Relaxed structures from a DFT study of these cases, among others:
- a bilayer of SnSSe (Se-Sn-S from the bottom) on GaSe in AbbA BcA stacking; sites lettered from the bottom, anions in capitals, strained to a common lattice
- a bilayer of SnSSe (Se-Sn-S from the bottom) on GaSe in AbbA CaB stacking; sites lettered from the bottom, anions in capitals, strained to a common lattice
- a bilayer of SnSSe (Se-Sn-S from the bottom) on GaSe midway between AbbA BcA and AbbA CaB stacking; sites lettered from the bottom, anions in capitals, strained to a common lattice
- a bilayer of SnSSe (Se-Sn-S from the bottom) on GaSe in AbbA AbC stacking; sites lettered from the bottom, anions in capitals, strained to a common lattice
- a bilayer of SnSSe (Se-Sn-S from the bottom) on GaSe sliding from AbbA BcA to AbbA CaB stacking; sites lettered from the bottom, anions in capitals, strained to a common lattice
- a bilayer of SnSSe (Se-Sn-S from the bottom) on GaSe with its upper layer shifted 1/6 of the cell's long diagonal from AbbA AbC stacking; sites lettered from the bottom, anions in capitals, strained to a common lattice
- a bilayer of SnSSe (Se-Sn-S from the bottom) on GaSe with its upper layer shifted 5/12 of the cell's long diagonal from AbbA AbC stacking; sites lettered from the bottom, anions in capitals, strained to a common lattice
- a bilayer of SnSSe (Se-Sn-S from the bottom) on GaSe with its upper layer shifted 7/12 of the cell's long diagonal from AbbA AbC stacking; sites lettered from the bottom, anions in capitals, strained to a common lattice

They can include metastable forms, forms that only their symmetry keeps from distorting, and reference structures, such as a clean host or a free molecule. Many lattices were held, and may come from another functional.

A free-standing sheet (2 Ga, 1 S, 3 Se and 1 Sn atoms), relaxed in r2SCAN+rVV10:
7
Lattice="3.2423 -1.872 0 3.2423 1.872 0 0 0 26" pbc="T T F"
Se 0 0 7.158
Ga 2.162 0 8.324
Ga 2.162 0 10.756
Se 0 0 11.922
Se 0 0 15.822
Sn 2.162 0 17.422
S 4.323 0 18.866

A free-standing sheet (2 Ga, 1 S, 3 Se and 1 Sn atoms), relaxed in r2SCAN+rVV10 with the layers' lateral shift held:
7
Lattice="3.2423 -1.872 0 3.2423 1.872 0 0 0 26" pbc="T T F"
Se 0.01 0 7.288
Ga 2.171 0 8.454
Ga 2.154 0 10.886
Se 6.473 0 12.052
Se 1.091 0 15.675
Sn 3.239 0 17.275
S 5.397 0 18.719

A free-standing sheet (2 Ga, 1 S, 3 Se and 1 Sn atoms), relaxed in r2SCAN+rVV10:
7
Lattice="3.2423 -1.872 0 3.2423 1.872 0 0 0 26" pbc="T T F"
Se 0 0 7.479
Ga 2.162 0 8.645
Ga 2.162 0 11.078
Se 0 0 12.244
Se 2.162 0 15.509
Sn 4.323 0 17.107
S 0 0 18.551

A free-standing sheet (2 Ga, 1 S, 3 Se and 1 Sn atoms), relaxed in r2SCAN+rVV10 with the layers' lateral shift held:
7
Lattice="3.2423 -1.872 0 3.2423 1.872 0 0 0 26" pbc="T T F"
Se 6.48 0 7.445
Ga 2.157 0 8.611
Ga 2.166 0 11.043
Se 0.005 0 12.209
Se 2.695 0 15.532
Sn 4.866 0 17.13
S 0.545 0 18.574

A free-standing sheet (2 Ga, 1 S, 3 Se and 1 Sn atoms), relaxed in r2SCAN+rVV10 with the layers' lateral shift held:
7
Lattice="3.2423 -1.872 0 3.2423 1.872 0 0 0 26" pbc="T T F"
Se 6.483 0 7.419
Ga 2.16 0 8.585
Ga 2.164 0 11.017
Se 0.001 0 12.183
Se 3.237 0 15.558
Sn 5.406 0 17.157
S 1.084 0 18.601

A free-standing sheet (2 Ga, 1 S, 3 Se and 1 Sn atoms), relaxed in r2SCAN+rVV10 with the layers' lateral shift held:
7
Lattice="3.2423 -1.872 0 3.2423 1.872 0 0 0 26" pbc="T T F"
Se 0.002 0 7.442
Ga 2.164 0 8.608
Ga 2.161 0 11.041
Se 6.481 0 12.206
Se 3.783 0 15.535
Sn 5.944 0 17.134
S 1.621 0 18.577

A free-standing sheet (2 Ga, 1 S, 3 Se and 1 Sn atoms), relaxed in r2SCAN+rVV10:
7
Lattice="3.2423 -1.872 0 3.2423 1.872 0 0 0 26" pbc="T T F"
Se 0 0 7.481
Ga 2.162 0 8.647
Ga 2.162 0 11.079
Se 0 0 12.244
Se 4.323 0 15.508
Sn 0 0 17.106
S 2.162 0 18.549

A free-standing sheet (2 Ga, 1 S, 3 Se and 1 Sn atoms), relaxed in r2SCAN+rVV10 with the layers' lateral shift held:
7
Lattice="3.2423 -1.872 0 3.2423 1.872 0 0 0 26" pbc="T T F"
Se 6.477 0 7.284
Ga 2.154 0 8.449
Ga 2.167 0 10.882
Se 0.01 0 12.048
Se 5.397 0 15.682
Sn 1.083 0 17.281
S 3.247 0 18.725

A free-standing sheet (2 Ga, 1 S, 3 Se and 1 Sn atoms), relaxed in rev-vdW-DF2:
7
Lattice="3.2656 -1.8854 0 3.2656 1.8854 0 0 0 26" pbc="T T F"
Se 0 0 7.145
Ga 2.177 0 8.333
Ga 2.177 0 10.784
Se 0 0 11.973
Se 0 0 15.779
Sn 2.177 0 17.403
S 4.354 0 18.866

A free-standing sheet (2 Ga, 1 S, 3 Se and 1 Sn atoms), relaxed in rev-vdW-DF2 with the layers' lateral shift held:
7
Lattice="3.2656 -1.8854 0 3.2656 1.8854 0 0 0 26" pbc="T T F"
Se 0.013 0 7.275
Ga 2.19 0 8.463
Ga 2.166 0 10.913
Se 6.517 0 12.103
Se 1.101 0 15.634
Sn 3.261 0 17.257
S 5.435 0 18.72

A free-standing sheet (2 Ga, 1 S, 3 Se and 1 Sn atoms), relaxed in rev-vdW-DF2:
7
Lattice="3.2656 -1.8854 0 3.2656 1.8854 0 0 0 26" pbc="T T F"
Se 0 0 7.473
Ga 2.177 0 8.661
Ga 2.177 0 11.112
Se 0 0 12.303
Se 2.177 0 15.46
Sn 4.354 0 17.081
S 0 0 18.543

A free-standing sheet (2 Ga, 1 S, 3 Se and 1 Sn atoms), relaxed in rev-vdW-DF2 with the layers' lateral shift held:
7
Lattice="3.2656 -1.8854 0 3.2656 1.8854 0 0 0 26" pbc="T T F"
Se 6.525 0 7.435
Ga 2.17 0 8.623
Ga 2.184 0 11.075
Se 0.007 0 12.265
Se 2.712 0 15.485
Sn 4.902 0 17.108
S 0.55 0 18.57

A free-standing sheet (2 Ga, 1 S, 3 Se and 1 Sn atoms), relaxed in rev-vdW-DF2 with the layers' lateral shift held:
7
Lattice="3.2656 -1.8854 0 3.2656 1.8854 0 0 0 26" pbc="T T F"
Se 6.528 0 7.412
Ga 2.174 0 8.6
Ga 2.181 0 11.05
Se 0.002 0 12.24
Se 3.259 0 15.51
Sn 5.445 0 17.132
S 1.093 0 18.594

A free-standing sheet (2 Ga, 1 S, 3 Se and 1 Sn atoms), relaxed in rev-vdW-DF2 with the layers' lateral shift held:
7
Lattice="3.2656 -1.8854 0 3.2656 1.8854 0 0 0 26" pbc="T T F"
Se 0.003 0 7.436
Ga 2.18 0 8.624
Ga 2.176 0 11.075
Se 6.527 0 12.265
Se 3.809 0 15.485
Sn 5.987 0 17.107
S 1.634 0 18.569

A free-standing sheet (2 Ga, 1 S, 3 Se and 1 Sn atoms), relaxed in rev-vdW-DF2:
7
Lattice="3.2656 -1.8854 0 3.2656 1.8854 0 0 0 26" pbc="T T F"
Se 0 0 7.479
Ga 2.177 0 8.667
Ga 2.177 0 11.118
Se 0 0 12.307
Se 4.354 0 15.452
Sn 0 0 17.075
S 2.177 0 18.535

A free-standing sheet (2 Ga, 1 S, 3 Se and 1 Sn atoms), relaxed in rev-vdW-DF2 with the layers' lateral shift held:
7
Lattice="3.2656 -1.8854 0 3.2656 1.8854 0 0 0 26" pbc="T T F"
Se 6.521 0 7.271
Ga 2.167 0 8.459
Ga 2.185 0 10.91
Se 0.012 0 12.099
Se 5.435 0 15.639
Sn 1.091 0 17.262
S 3.27 0 18.725

A free-standing sheet (2 Ga, 1 S, 3 Se and 1 Sn atoms), relaxed in optB86b-vdW:
7
Lattice="3.2584 -1.8812 0 3.2584 1.8812 0 0 0 26" pbc="T T F"
Se 0 0 7.146
Ga 2.172 0 8.336
Ga 2.172 0 10.782
Se 0 0 11.974
Se 0 0 15.776
Sn 2.172 0 17.4
S 4.344 0 18.865

A free-standing sheet (2 Ga, 1 S, 3 Se and 1 Sn atoms), relaxed in optB86b-vdW with the layers' lateral shift held:
7
Lattice="3.2584 -1.8812 0 3.2584 1.8812 0 0 0 26" pbc="T T F"
Se 0.014 0 7.275
Ga 2.185 0 8.465
Ga 2.161 0 10.911
Se 6.501 0 12.103
Se 1.098 0 15.631
Sn 3.254 0 17.255
S 5.423 0 18.719

A free-standing sheet (2 Ga, 1 S, 3 Se and 1 Sn atoms), relaxed in optB86b-vdW:
7
Lattice="3.2584 -1.8812 0 3.2584 1.8812 0 0 0 26" pbc="T T F"
Se 0 0 7.471
Ga 2.172 0 8.661
Ga 2.172 0 11.108
Se 0 0 12.301
Se 2.172 0 15.46
Sn 4.344 0 17.082
S 0 0 18.545

A free-standing sheet (2 Ga, 1 S, 3 Se and 1 Sn atoms), relaxed in optB86b-vdW with the layers' lateral shift held:
7
Lattice="3.2584 -1.8812 0 3.2584 1.8812 0 0 0 26" pbc="T T F"
Se 6.509 0 7.436
Ga 2.165 0 8.627
Ga 2.179 0 11.073
Se 0.008 0 12.266
Se 2.706 0 15.481
Sn 4.891 0 17.104
S 0.549 0 18.568

A free-standing sheet (2 Ga, 1 S, 3 Se and 1 Sn atoms), relaxed in optB86b-vdW with the layers' lateral shift held:
7
Lattice="3.2584 -1.8812 0 3.2584 1.8812 0 0 0 26" pbc="T T F"
Se 6.514 0 7.41
Ga 2.169 0 8.6
Ga 2.176 0 11.047
Se 0.002 0 12.238
Se 3.252 0 15.509
Sn 5.433 0 17.133
S 1.091 0 18.596

A free-standing sheet (2 Ga, 1 S, 3 Se and 1 Sn atoms), relaxed in optB86b-vdW with the layers' lateral shift held:
7
Lattice="3.2584 -1.8812 0 3.2584 1.8812 0 0 0 26" pbc="T T F"
Se 0.003 0 7.434
Ga 2.175 0 8.624
Ga 2.171 0 11.071
Se 6.512 0 12.262
Se 3.801 0 15.486
Sn 5.973 0 17.109
S 1.63 0 18.571

A free-standing sheet (2 Ga, 1 S, 3 Se and 1 Sn atoms), relaxed in optB86b-vdW:
7
Lattice="3.2584 -1.8812 0 3.2584 1.8812 0 0 0 26" pbc="T T F"
Se 0 0 7.476
Ga 2.172 0 8.666
Ga 2.172 0 11.112
Se 0 0 12.303
Se 4.344 0 15.454
Sn 0 0 17.077
S 2.172 0 18.539

A free-standing sheet (2 Ga, 1 S, 3 Se and 1 Sn atoms), relaxed in optB86b-vdW with the layers' lateral shift held:
7
Lattice="3.2584 -1.8812 0 3.2584 1.8812 0 0 0 26" pbc="T T F"
Se 6.506 0 7.271
Ga 2.162 0 8.462
Ga 2.181 0 10.908
Se 0.013 0 12.099
Se 5.423 0 15.636
Sn 1.089 0 17.26
S 3.263 0 18.724

A free-standing sheet (2 Ga, 1 S, 3 Se and 1 Sn atoms), relaxed in LDA:
7
Lattice="3.2056 -1.8508 0 3.2056 1.8508 0 0 0 25" pbc="T T F"
Se 0 0 6.732
Ga 2.137 0 7.901
Ga 2.137 0 10.304
Se 0 0 11.475
Se 0 0 15.218
Sn 2.137 0 16.823
S 4.274 0 18.271

A free-standing sheet (2 Ga, 1 S, 3 Se and 1 Sn atoms), relaxed in LDA with the layers' lateral shift held:
7
Lattice="3.2056 -1.8508 0 3.2056 1.8508 0 0 0 25" pbc="T T F"
Se 0.009 0 6.866
Ga 2.146 0 8.035
Ga 2.129 0 10.439
Se 6.401 0 11.61
Se 1.079 0 15.064
Sn 3.202 0 16.67
S 5.336 0 18.118

A free-standing sheet (2 Ga, 1 S, 3 Se and 1 Sn atoms), relaxed in LDA:
7
Lattice="3.2056 -1.8508 0 3.2056 1.8508 0 0 0 25" pbc="T T F"
Se 0 0 7.081
Ga 2.137 0 8.251
Ga 2.137 0 10.656
Se 0 0 11.83
Se 2.137 0 14.861
Sn 4.274 0 16.466
S 0 0 17.913

A free-standing sheet (2 Ga, 1 S, 3 Se and 1 Sn atoms), relaxed in LDA with the layers' lateral shift held:
7
Lattice="3.2056 -1.8508 0 3.2056 1.8508 0 0 0 25" pbc="T T F"
Se 6.405 0 7.046
Ga 2.131 0 8.215
Ga 2.143 0 10.62
Se 0.007 0 11.793
Se 2.661 0 14.886
Sn 4.812 0 16.492
S 0.541 0 17.939

A free-standing sheet (2 Ga, 1 S, 3 Se and 1 Sn atoms), relaxed in LDA with the layers' lateral shift held:
7
Lattice="3.2056 -1.8508 0 3.2056 1.8508 0 0 0 25" pbc="T T F"
Se 6.408 0 7.017
Ga 2.133 0 8.187
Ga 2.141 0 10.591
Se 0.003 0 11.763
Se 3.198 0 14.917
Sn 5.345 0 16.523
S 1.074 0 17.97

A free-standing sheet (2 Ga, 1 S, 3 Se and 1 Sn atoms), relaxed in LDA with the layers' lateral shift held:
7
Lattice="3.2056 -1.8508 0 3.2056 1.8508 0 0 0 25" pbc="T T F"
Se 0.002 0 7.045
Ga 2.139 0 8.215
Ga 2.137 0 10.619
Se 6.408 0 11.791
Se 3.738 0 14.888
Sn 5.877 0 16.493
S 1.604 0 17.939

A free-standing sheet (2 Ga, 1 S, 3 Se and 1 Sn atoms), relaxed in LDA:
7
Lattice="3.2056 -1.8508 0 3.2056 1.8508 0 0 0 25" pbc="T T F"
Se 0 0 7.093
Ga 2.137 0 8.262
Ga 2.137 0 10.667
Se 0 0 11.838
Se 4.274 0 14.848
Sn 0 0 16.453
S 2.137 0 17.898

A free-standing sheet (2 Ga, 1 S, 3 Se and 1 Sn atoms), relaxed in LDA with the layers' lateral shift held:
7
Lattice="3.2056 -1.8508 0 3.2056 1.8508 0 0 0 25" pbc="T T F"
Se 6.405 0 6.858
Ga 2.131 0 8.027
Ga 2.142 0 10.431
Se 0.008 0 11.602
Se 5.337 0 15.075
Sn 1.071 0 16.68
S 3.209 0 18.128

A free-standing sheet (2 Ga, 1 S, 3 Se and 1 Sn atoms), relaxed in r2SCAN+rVV10 with the layers' lateral shift held:
7
Lattice="3.2423 -1.872 0 3.2423 1.872 0 0 0 26" pbc="T T F"
Se 3.241 1.862 7.364
Ga 2.16 -0.009 8.53
Ga 2.164 0.007 10.962
Se 3.244 -1.86 12.128
Se 3.239 0.459 15.608
Sn 5.405 0.471 17.207
S 1.083 0.474 18.651
